DFT results

compound  space group  system  method  result  expt.
B4P3Sb  P3m1, trigonal  +0.5% [1-100] uniaxial strain  HSE12s  calculated lowest direct band-gap energy E_dir 1.863 eV; elastic strain energy 0.359 meV atom⁻¹; uniaxial tensile stress (negative in compression) 1.772 GPa  -
Ba2SrH3O3Br3  R3, rhombohedral  -1% [11-20] uniaxial strain  DFT-r2SCAN  calculated lowest direct band-gap energy E_dir 4.881 eV  -
ZrSn3S3Se5  P3m1, trigonal  in the TiSn3S3Se5 lattice  rVV10  calculated lowest direct band-gap energy E_dir 0.747 eV  -
Cs2Al2As2S  C2/m, monoclinic  -  B3LYP  calculated lowest direct band-gap energy E_dir 2.792 eV  -
CuCOBr  Pmn21, orthorhombic  -  HSE06+D3  calculated lowest direct band-gap energy E_dir 4.021 eV  -
CuPO4  I-4, tetragonal  -  r²SCANh  calculated lowest direct band-gap energy E_dir 1.815 eV  -
Mg3V2O8  Cmce, orthorhombic  -  r²SCAN+D3(BJ)  calculated lowest direct band-gap energy E_dir 3.726 eV  optical gap = 3.85 eV (fundamental absorption boundary, optical absorption)
BaZrS3  Cmmm, orthorhombic  -  DFT-PBEsol  calculated lowest direct band-gap energy E_dir 0.452 eV  BaZrS3 (perovskite, Pnma): band gap = 1.73 eV (direct, UV-Vis and photoluminescence)
tetragonal PbTiO3  P4mm  -3.6% uniaxial strain along [100], other dimensions held  WC  calculated lowest direct band-gap energy E_dir 2.559 eV  -
Na2LaO6I  R-3  +2% biaxial strain in the (11-20) plane, other dimensions held  TASK  calculated lowest direct band-gap energy E_dir 3.776 eV  -
Li2TeO3  P321, trigonal  -  DFT-r2SCAN  calculated lowest direct band-gap energy E_dir 3.642 eV  -
ZnInGaHfN4  Pm, monoclinic  -  DFT-HSE06  calculated lowest direct band-gap energy E_dir 1.575 eV; polycrystalline shear modulus in the Voigt-Reuss-Hill approximation 61.94 GPa; VRH-averaged elastic modulus E 163.8 GPa; ν (Hill average) 0.323; longitudinal sound velocity vl (polycrystalline) 5.634 km s⁻¹; polycrystalline transverse sound velocity 2.884 km s⁻¹  -
2H-YCuO2  -  -  GLLB-SC  calculated lowest direct band-gap energy E_dir 4.913 eV  -
Mg2LaNbO6  I4/m, tetragonal  -  MN12-SX  calculated lowest direct band-gap energy E_dir 3.038 eV  -
In3Al4As7  R3m  -  BLYP  calculated lowest direct band-gap energy E_dir 0.625 eV  -
Li5BrI4  I4/mmm, tetragonal  -  rSCAN  calculated lowest direct band-gap energy E_dir 4.996 eV  -